Q: What does evGW0@r2SCAN give for C6H3Cl2NO2 in P21/m, No. 11?
A: The calculated minimum direct band gap is 5.833 eV.

Q: What does evGW0@r2SCAN give for MgHg2Zn3Se6 in Pmm2?
A: The calculated minimum direct band gap is 1.530 eV and the median of the energy distribution of optical transitions is 5.945 eV.